Computed values

| Formula | Space group | System | Functional | Remark | Result |
|---|---|---|---|---|---|
| RhCo<sub>2</sub> | P4/nmm | - | SevenNet-l3i5 (machine-learned potential) | - | volume 12 Å³ per atom |
| TaW<sub>4</sub>Mo<sub>4</sub> | I4/mmm | (100) surface, 18.9 Å film | PET-OMat-S (machine-learned potential) | - | surface energy 3.5 J/m² |
| HfZr<sub>3</sub>VN<sub>5</sub> | I4mm | (110) surface, 9.0 Å film | HSE12s | not the ground state | largest spin moment on one atom 2.239 μB |
| WAs2 | C2/m | Br substituting for As (6-fold site), 1 in 24 | DFT (LDA) | doubtful: it includes the strain energy of another functional's geometry | substitution energy 1.8 eV |
| CoNi<sub>3</sub> | Imm2 | (100) surface, 4.9 Å film | DFT (LDA) | - | work function 4.3 eV |
| AuSn | Pnma | (010) surface, 10.7 Å film | TASK | - | density of states within about 0.2 eV of the Fermi level 0.391 states/eV per atom |
| RbBiF<sub>6</sub> | R-3 | (11-20) surface, 3.9 Å film | HISS | doubtful: it includes the strain energy of another functional's geometry | surface energy 0.1 J/m² |
| Mg<sub>2</sub>TaN<sub>3</sub> | C2/m | (010) surface, 13.9 Å film | DFT-r2SCAN | - | ionization energy 4.7 eV |